First-principles data

A freestanding (001) thin film (t = 0.59 nm) of tantalum arsenide (I4$_{1}$md, No. 109) (4 atomic layers, unlike faces with the top one Ta-terminated, with 8.4 N atoms/nm² adsorbed in an ordered layer on the top face, 300 K, current along the more conductive in-plane <100> axis) was studied in r²SCAN (remark: not checked against measurements), where its ballistic conductance per width equals 6.25 G₀/nm, its ballistic conductance per cross-sectional area equals 0.827 ×10¹⁵ S/m², its ratio to the bulk's ballistic conductance per area equals 20.3 and its ratio to the bulk's conductivity (at the same constant relaxation time) equals 13.6. Within BEEF-vdW on rev-vdW-DF2 geometries, an ordered monolayer of the phosphonic acid C6H7O3P (R-PO(OH)2 → RPO3H* + ½ H2, R = phenyl) on clean iridium (111) surface (5.24 molecules per nm², 2 per cell) (remark: not checked against measurements; a thicker slab probably binds a little more strongly) is found to have a reaction energy per molecule (from the uncoated surface and the gas, negative if favourable) of -0.67 eV. Within DD-PBE0 on HSE06 geometries, an arsenic dopant on a nitrogen site adjacent to a lithium dopant on a gallium site in hexagonal gallium nitride (charge +1, spin 1/2, about C1 symmetry, nucleus: Li with 3 N at 1.89 to 2.06 Å, 1 As at 2.32 Å and 3 Ga at 2.41 to 2.58 Å, part of the defect, 2.32 Å from the atom with the most spin) (remark: a lower, rearranged state exists) is found to have an isotropic ⁷Li hyperfine coupling a of 6.01 MHz, an axial ⁷Li hyperfine coupling b (A∥ = a + 2b) of -0.81 MHz and a net spin on the atom (in its Voronoi cell) of 0.007 electrons. A tin dopant on a hafnium site adjacent to a tungsten dopant on a hafnium site in monoclinic hafnium oxide (charge +2) was studied in r²SCAN (remark: such values missed their lab check), where its initial-state O 1s binding-energy shift from the perfect crystal (one atom 1.1 Å from the defect's centre) equals 1.24 eV, its initial-state O 1s binding-energy shift from the perfect crystal (one atom 1.5 Å from the defect's centre) equals 1.00 eV, its initial-state O 1s binding-energy shift from the perfect crystal (one atom 2.4 Å from the defect's centre) equals 1.72 eV, its initial-state O 1s binding-energy shift from the perfect crystal (one atom 2.5 Å from the defect's centre) equals 0.70 eV, its initial-state O 1s binding-energy shift from the perfect crystal (mean over 2 atoms 2.8 Å from the defect's centre) equals 0.50 eV and its initial-state O 1s binding-energy shift from the perfect crystal (one atom 3.0 Å from the defect's centre, the lower in value of 2 sorts there) equals 0.50 eV. the reaction Ru(dmbd)(CO)3* → Ru(CO)3* + dmbd* on Ru(0001) precovered with 7.5 CO per nm² (1.59 nm² cell, dmbd: 2,3-dimethylbutadiene) was studied in RPBE//rev-vdW-DF2 (remark: DFT didn't follow the whole path; an earlier saddle may be higher; the reactant is unbound in this method, so this means little), where its activation barrier from the adsorbed reactant equals 3.74 eV. Within RPBE on PBEsol geometries, W-site Ge at an edge dislocation with b ∥ ⟨100⟩ in tungsten (Im$\bar{3}$m, No. 229) (Burgers vector ⟨100⟩, line along ⟨011⟩, glide plane (011), one defect per 8.9 Å of line) (remark: the same calculation in r2SCAN missed its lab check) is found to have a binding energy to the dislocation (positive if they attract) of 1.99 eV. Within HSE, a fluorine dopant on an oxygen site adjacent to a magnesium dopant on a hafnium site in ordered Hf$_{0.5}$Zr$_{0.5}$O$_{2}$ (Pc, No. 7) (polar orthorhombic phase, Hf and Zr in alternate (001) planes, charge 0, spin 1/2, on the O site with 1 Hf and 2 Zr at a mean 2.11 Å, about C1 symmetry, nucleus: Zr with 7 O at 2.01 to 2.27 Å, 2.27 Å from the atom with the most spin) (remark: this charge is never the stable one; the isotropic part lacks core polarization) is found to have an axial ⁹¹Zr hyperfine coupling b (A∥ = a + 2b) of 0.25 MHz. P on Si's site next to Sn on Si's site in α-quartz SiO2 (P3221) (charge 0, spin 1/2, about C1 symmetry, nucleus: O with 1 Si at 1.59 Å and 1 Sn at 1.96 Å, 1.96 Å from the atom with the most spin) was studied in DD-PBE0 on HSE06 geometries, where its isotropic ¹⁷O hyperfine coupling a equals -57.9 MHz, its axial ¹⁷O hyperfine coupling b (A∥ = a + 2b) equals -8.37 MHz, its quadrupole coupling eQVzz/h of ¹⁷O equals -5.00 MHz and its net spin on the atom (in its Voronoi cell) equals 0.050 electrons.